Computed values

When an O atom (bonded to 3 In and 1 Zn; 3.59 Å from the defect) at interstitial H (charge -1; as a hydroxyl; nearest metals Zn at 2.5 Å, In at 2.7 Å, Zn at 2.7 Å, Zn at 2.8 Å and In at 3.1 Å) in amorphous In-Ga-Zn oxide (In:Ga:Zn = 2:1:3) is calculated with DFT-r2SCAN (remark: such values missed their lab check; a learned potential made the glass; metals trap two of the electrons, and in HSE06 such forms are almost never as stable as charge +1; includes a lasting rearrangement of the glass), the quadrupole coupling C_Q of ¹⁷O is 2.26 MHz and the field-gradient asymmetry η is 0.41. We ran HSE06 on r²SCAN geometries on an O atom (bonded to 2 Ga and 1 Zn; 3.92 Å from the defect) at an O vacancy (charge +2; the missing O was bonded to 3 Ga; nearest metals Ga at 2.2 Å, Ga at 2.5 Å, Ga at 2.6 Å, Ga at 3.1 Å and Zn at 3.1 Å) in amorphous ternary oxide containing gallium and zinc in a mole ratio of 5 to 1 (remark: such values missed their lab check; a learned potential made the glass; the sign means little, as η is near 1) and found that its quadrupole coupling C_Q of ¹⁷O is 4.05 MHz.